First-principles data

compound & symmetry & case & functional & remark & result \\
\hline
sapphire (alumina) & - & defect pair of Cl at the O position and Cl at the O position (Cl_O–Cl_O), charge +1, spin 1/2, about C1 symmetry, nucleus: Cl with 3 Al at 2.13 to 2.28 Å, part of the defect, 2.86 Å from the atom with the most spin & DFT-HSE06 & this charge is never the stable one; the isotropic part lacks core polarization; in a test radical the isotropic part was over 25% off the all-electron value & ³⁵Cl principal hyperfine coupling constant of smallest magnitude 2.12 MHz; chlorine-35 hyperfine interaction principal value of second-largest magnitude 2.21 MHz; largest-magnitude principal value of the ³⁵Cl hyperfine tensor 2.64 MHz \\
amorphous In-Zn oxide (In:Zn = 2:1) & - & O atom (bonded to 3 In; 2.75 Å from the defect) at interstitial H (charge -1; as H on metal; nearest metals Zn at 1.7 Å, In at 2.1 Å, In at 3.0 Å, Zn at 3.3 Å and In at 3.9 Å) & DFT-r2SCAN & such values missed their lab check; a learned potential made the glass; usually not the lowest form at this charge & ¹⁷O quadrupolar coupling constant C_Q 4.68 MHz; electric-field-gradient (EFG) asymmetry η 0.39 \\
Ga vacancy near the interface between HfO₂ and GaN(0001) & - & depth 0.9 Å in GaN, interface 1 = Ga-polar (0001) GaN meeting HfO₂, 3 N + 1 O nearest neighbours & TASK & one site in one model; the defect moves or rebonds away from this site; includes a wider rearrangement of the stack; not converged with the cell's size; the same calculation in HSE06 missed its lab check & spacing of the (q/q−1) and (q+1/q) charge transition levels, U_eff = ε(q/q−1) − ε(q+1/q), at q = +3 1.48 eV; spacing of the (q/q−1) and (q+1/q) charge transition levels, U_eff = ε(q/q−1) − ε(q+1/q), at q = +2 -0.39 eV; spacing of the (q/q−1) and (q+1/q) charge transition levels, U_eff = ε(q/q−1) − ε(q+1/q), at q = +1 1.00 eV; spacing of the (q/q−1) and (q+1/q) charge transition levels, U_eff = ε(q/q−1) − ε(q+1/q), at q = 0 -1.82 eV \\
pristine Cu₂O (111) facet & - & surface Cu atom (bonded to O, and to C, O and Mo of the adsorbate; 0.7 Å below the adsorbate-free surface's top heavy atom) beside intact adsorbed Mo(CO)6, surface coverage 0.81 nm⁻² & r2SCAN ΔSCF on r2SCAN+rVV10 geometries & its lab check passed, but had no case like this; another termination may be more stable; the surface is metastable, as it has a lower form; partly dissociated, with a bond stretched by over 18%; includes a rearrangement of the slab; a bond of the surface opens; less sure for a transition metal in a compound & binding energy offset of the copper 2p3/2 photoemission peak from the substrate's own peak 0.68 eV; Cu 2p3/2 initial-state shift vs. the substrate line 0.54 eV; Cu 2p3/2 core-level shift from the substrate line (final-state part only) 0.14 eV \\
cubic copper (Cu) & Fm3̄m & Br–vacancy complex, Br coordination: 12 Cu, incl. E_f(vacancy), Br source: HBr, H₂ released & r2SCAN+rVV10 on rescaled r2SCAN geometries & not checked against measurements & dissolution energy neglecting zero-point vibrations 2.65 eV; solution energy with zero-point vibrational energy (ZPVE) evaluated at the r2SCAN level 2.64 eV \\
In-Ga-Zn oxide (amorphous, 1:1:2 metal atomic ratio) & - & Zn atom (neighbours O at 1.96, 2.00 and 2.01 Å; H at 1.60 Å; nearest metal Zn at 2.73 Å; 1.6 Å from the defect) at an O vacancy holding one H (charge -1; as H on metal; the missing O was bonded to 1 Ga and 2 Zn; nearest metals Zn at 1.6 Å, Ga at 1.7 Å, Zn at 2.1 Å, Zn at 3.2 Å and Ga at 3.3 Å) & r2SCAN ΔSCF & not checked against measurements; a learned potential made the glass; it may ionize in a larger cell; metals trap two of the electrons, and in HSE06 such forms are almost never as stable as charge +1; without the cell's charged background, about 0.2 eV higher per unit of positive charge & Zn 2p BE shift vs. mean Zn BE of the defect-free film -0.07 eV \\
single interstitial Bi atom in a-Ti₃₇Al₂₇C₃₆ & - & initially placed in the largest voids and relaxed, averaged over sites & DFT-r2SCAN & this method missed its lab check; a learned potential made the glass; other atoms move most in some hops; an estimate, as the glass settled further at some sites; single hops understate the barrier to diffusion & solution energy at the saddle point of the lowest-barrier hop, relative to bulk Bi 3.42 eV \\
O/Pd(111) with 3.8 O atoms nm⁻² adsorbed on the originally clean surface & - & A = 0.79 nm² per surface cell & r2SCAN+rVV10 & its electronic state is in doubt; r2SCAN+rVV10's magnetism here may be an artefact & average Bader partial charge on added O in an fcc hollow with 3-fold Pd coordination -0.74 e; mean length of the bonds from added O in a face-centred cubic (fcc) hollow to its 3 Pd neighbours 1.978 Å \\
bare (111)-oriented aluminum surface & - & N atom (in N2, which has no bond to the surface; bonded to N; one of 2 alike) of reacted N2O (split into N2 (with no bond to the surface) and O (on Al)), surface coverage 0.91 nm⁻² & r2SCAN ΔSCF on r2SCAN+rVV10 geometries & not checked against measurements; other products may be lower; a charge-transfer final state, so the main line may lie higher & N 1s XPS BE shift (ref. N bonded to N in N₂O gas, adsorbate-free surface WF added) -3.82 eV; final-state part of ΔBE(N 1s) vs. N bonded to N in N₂O(g) (work function Φ of the adsorbate-free surface added) -4.09 eV \\
a-Ga-Zn-O (cation ratio Ga:Zn = 1:5) & - & O atom (bonded to 4 Zn; 3.48 Å from the defect) at an O vacancy holding one H (charge +1; as H on metal; the missing O was bonded to 2 Ga and 1 Zn; nearest metals Ga at 1.9 Å, Ga at 2.0 Å, Zn at 2.6 Å, Zn at 3.0 Å and Zn at 3.4 Å) & DFT-r2SCAN & such values missed their lab check; a learned potential made the glass & ¹⁷O quadrupolar coupling constant C_Q -1.65 MHz; electric-field-gradient (EFG) asymmetry η 0.87 \\
Si(100)-(2×1), with one OH and one H on each dimer, and every OH on the same side of the row & - & O atom (in C4H12O4Ti; bonded to C and Ti; one of 2 alike) of reacted Ti(OMe)4 (turned into C4H13O5Ti (with OH from the slab, on Si)), coverage 0.85 per nm² & PBEsol ΔSCF on r2SCAN+rVV10 geometries & its lab check passed, but had no case like this; the surface is metastable, as it has a lower form; other products may be lower & O 1s binding energy (referenced to the vacuum level of the adsorbate-free surface, calibrated to one measured line) 536.30 eV \\
zircon-type hafnium silicate & - & defect pair of Si on the Hf site and F at the O position (Si_Hf–F_O), charge -1, atom: F with 1 Si at 1.62 Å and 1 Hf at 2.36 Å, part of the defect & HSE06 ΔSCF on r2SCAN geometries & such values missed their lab check, which had only other elements & F 1s XPS chemical shift vs. F on the O site (q = +1) -1.72 eV \\
C & Fd-3m & Mg on C's site next to interstitial H, charge 0, Cs symmetry, atom: the defect's H, with 1 C and 1 Mg as neighbours & DFT-r2SCAN & may depend on the cell's size and k-points & maximum eigenvalue of the atom's 3×3 on-site Hessian block (all other atoms frozen) 47.8 eV/Å²; on-site force constant along the intermediate principal axis (all other atoms fixed) 5.12 eV/Å²; lowest eigenvalue of the single-atom Hessian (all other atoms frozen) 4.16 eV/Å²; E_ZP(H) − E_ZP(D) in the harmonic approximation 102 meV \\
dissociation of SiHOC(CF₃)(CHC(CF₃)(O))* into hfac* and SiH* on the Ir(100) surface & - & hfac: hexafluoroacetylacetonate & rev-vdW-DF2 & not checked against measurements & ΔE of reaction with adsorbates at infinite separation -0.68 eV \\
a-In-Ga-O (cation ratio In:Ga = 3:1) & - & O atom (neighbours Ga at 2.02 Å (which has 5 O), In at 2.19 Å (5 O), In at 2.30 Å (6 O), In at 2.37 Å (6 O)), quenched sample no. 6, free of defects & LAK ΔSCF on r2SCAN geometries & not checked against measurements; a learned potential made the glass & O 1s BE shift vs. mean O BE of the defect-free film 0.19 eV \\
a-In-Zn-O (cation ratio In:Zn = 5:1) & - & O atom (bonded to 2 In and 1 Zn; to 3 In and 1 Zn without the defect; 3.69 Å from the defect) at interstitial H (charge -1; as a hydroxyl; nearest metals Zn at 2.4 Å, Zn at 2.4 Å, Zn at 2.5 Å, In at 2.5 Å and In at 3.1 Å) & DFT-r2SCAN & not checked against measurements; a learned potential made the glass; metals trap two of the electrons, and in HSE06 such forms are almost never as stable as charge +1; includes a lasting rearrangement of the glass; without the cell's charged background, about 0.2 eV higher per unit of positive charge; with the core hole its sign may differ & initial-state O 1s core-level binding energy shift relative to the O average in the defect-free film -0.86 eV; O 1s binding energy shift in the initial-state approximation, relative to the same atom without the defect -1.46 eV \\
In-Ga-Zn oxide (amorphous, 1:3:6 metal atomic ratio) & - & In atom (bonded to 5 O at 2.10 to 2.17 Å), quenched sample no. 6, free of defects & LAK on r2SCAN geometries & such values missed their lab check, which had only other elements; a learned potential made the glass & ¹¹⁵In C_Q 148 MHz \\
fluorine-terminated m-ZrO₂(1̄11) with a F surface density of 18.0 nm⁻² & - & reaction Zr* + 4 F* + CO(g) → Zr vacancy + ZrF4(CO)(g) at a top Zr atom (originally bonded to 6 F; already out on the surface, 6.4 Å from its lattice site), with surface reconstruction, 1.33 nm² surface cell & RPBE//r2SCAN+rVV10 & not checked against measurements; the surface has many rebuilt forms, and lower ones may exist; the surface is metastable, as it has a lower form & ΔE_overall per atom removed 0.80 eV \\
A-type lanthanum oxide & - & C at the La position (C_La), μ_tot(q = -2) = 1 μB, μ_tot(q = -3) = 2 μB, q = -3 in a metastable atomic configuration & DFT-HSE06 & it has rearranged away from the named sites; one charge is never the lowest (negative U); the same atoms are lower as another defect; the host itself traps this carrier about as well & (2−/3−) triple acceptor level above the valence band 4.91 eV; (2−/3−) triple acceptor level below the conduction band 0.32 eV \\
rupture of the Si–N bond of Si(CH₃)₂(NH₂)-NHSiH₃ (a molecular model of SiCN) in water on attack by HO₂⁻ (whose O–O linkage stays intact) & - & 3 extra explicit H2O, [etchant] = 1 M, associative alternative to the lowest pathway found & ωB97M-V/C-PCM//B3LYP-D4 & this method missed its lab check; ωB97M-V's Si-N barriers are far below those from measured etch rates & Gibbs free energy of activation ΔG‡ at 25 °C for the greatest climb from the reactants or any previously reached minimum 99.4 kJ/mol \\
single F atom inserted into amorphous Ta₅₀N₃₂O₁₈ & - & single-cell result, rate-determining transition state of the easiest path percolating through the periodic cell, local environment Ta 1.99, Ta 2.12, N 2.28 Å, without zero-point energy & PBEsol on rescaled r2SCAN geometries & not checked against measurements; for H in metallic glasses such barriers are mostly above the measured ones; a learned potential made the glass & E_a,perm (per atom, vs. F₂ gas) -1.23 eV; diffusivity activation energy (E_a) 2.51 eV \\
PtSSe (S-Pt-Se upward) on ZrS₂, AbC BaC stacked heterobilayer & - & atomic planes listed from the bottom, A/B/C for anions, layers strained to share one in-plane unit cell & rev-vdW-DF2 & not checked against measurements & valence-band maximum (VBM) vs. vacuum above the slab -5.598 eV; CBM energy referenced to the top-surface vacuum level -5.006 eV \\
Ge(OGeH₃)(OH)₂–OGeH₃ + H₃O⁺(aq) (Ge–O acid hydrolysis, GeO₂ cluster model) & - & with 3 extra explicit water molecules and 1 M etchant, via an associative route & ωB97M-V/C-PCM//B3LYP-D4 & this method missed its lab check; the change with temperature is unreliable; probably too high, as the hydronium must stay beside the bond & log10 of the per-bond transition state theory rate in s⁻¹ at 80 °C in 1 M etchant 3.2; log10 of the per-bond transition state theory rate in s⁻¹ at 160 °C in 1 M etchant 2.9 \\
Ru(acac)3(ads) on Ru(101̄5) at a precoverage of 10.6 B nm⁻² & - & 1.69 nm² cell, acac: acetylacetonate & optB88-vdW//rev-vdW-DF2 & the same calculation in rev-vdW-DF2 missed its lab check on clean surfaces; the surface itself rearranges; the program warned about an electronic state; the search may have missed a lower arrangement of the layer & adsorption energy ΔE_ads (exothermic negative) -3.14 eV \\